{"formula": "methylated amorphous SiO2 (a model of SiOCH), with 2.8 Si-CH3 and 1.4 OH per nm²", "case": "H2 adsorbed on a full inhibitor layer of butyl(dimethylamino)dimethylsilane (bound by SiMe2(nBu)(NMe2) + H* → SiC6H15* + C2H7N; 0.7 per nm²), 1.45 nm² cell", "xc": "r²SCAN+rVV10", "remark": "this method missed its lab check on layers' densities and losses; one patch of a glass that a learned potential made; the slab may have a lower form", "energy change on adsorption of the intact molecule (negative if bound) [eV]": -0.03}
{"formula": "clean ruthenium (0001) surface", "case": "(1-ethyl-1,4-cyclohexadiene)(ethylbenzene)ruthenium adsorbed on a full inhibitor layer of pyridine (bound by pyridine → pyridine*; 2.5 per nm²), less one molecule per cell,, A = 1.57 nm² per cell", "xc": "rev-vdW-DF2//r²SCAN+rVV10", "remark": "not checked against measurements", "energy change on adsorption of the intact molecule (negative if bound) [eV]": -1.33}
{"formula": "amorphous HfO2 with 6.7 OH per nm²", "case": "H2O adsorbed on a full inhibitor layer of trimethoxy(propyl)silane (bound by Si(nPr)(OMe)3 + H* → SiC5H13O2* + CH4O; 2.5 per nm²), 1.19 nm² cell", "xc": "r²SCAN+rVV10", "remark": "this method missed its lab check on layers' densities and losses; one patch of a glass that a learned potential made", "energy change on adsorption of the intact molecule (negative if bound) [eV]": -0.73}
{"formula": "amorphous Al2O3 with 7.2 OH per nm²", "case": "WF6 adsorbed on a full inhibitor layer of aniline (bound by aniline + OH* → C6H6N* + H2O; 4.5 per nm²), less one molecule per cell,, 1.11 nm² cell", "xc": "rev-vdW-DF2//r²SCAN+rVV10", "remark": "not checked against measurements; one patch of a glass that a learned potential made; the slab has a lower form", "energy change on adsorption of the intact molecule (negative if bound) [eV]": -0.52}
{"formula": "clean tungsten (110) surface", "case": "(cyclopentadienyl)tris(dimethylamido)hafnium adsorbed on a full inhibitor layer of benzotriazole (bound by benzotriazole → C6H5N3*; 2.0 per nm²), less one molecule per cell,, A = 1.48 nm² per cell", "xc": "r²SCAN+rVV10", "remark": "not checked against measurements", "energy change on adsorption of the intact molecule (negative if bound) [eV]": -2.42}
{"formula": "bare TiN(100) surface", "case": "(2,4-dimethylpentadienyl)(ethylcyclopentadienyl)ruthenium adsorbed on a full inhibitor layer of 3-hexyne (bound by hexyne → C6H9* + ½ H2; 2.8 per nm²), A = 1.78 nm² per cell", "xc": "rev-vdW-DF2//r²SCAN+rVV10", "remark": "not checked against measurements", "energy change on adsorption of the intact molecule (negative if bound) [eV]": -0.74}
{"formula": "bare C54-TiSi2(001)", "case": "MoO2Cl2 adsorbed on a full inhibitor layer of aniline (bound by aniline → C6H6N* + H*; 4.5 per nm²), less one molecule per cell,, 1.57 nm² cell", "xc": "optB88-vdW//r²SCAN+rVV10", "remark": "not checked against measurements; the slab has a lower form", "energy change on adsorption of the intact molecule (negative if bound) [eV]": -1.26}
{"formula": "amorphous Si3N4 with 4.3 NH2 and 4.3 NH per 100 Å² of surface", "case": "Mo(CO)6 adsorbed on a full inhibitor layer of 2,2,6,6-tetramethyl-3,5-heptanedione (enol) (bound by Hthd + NH2* → C11H19O2* + NH3; 1.7 per nm²), less one molecule per cell,, A = 1.16 nm² per cell", "xc": "rev-vdW-DF2//r²SCAN+rVV10", "remark": "not checked against measurements; one patch of a glass that a learned potential made; the reference layer relaxed to a lower form; the slab has a lower form", "energy change on adsorption of the intact molecule (negative if bound) [eV]": -0.51}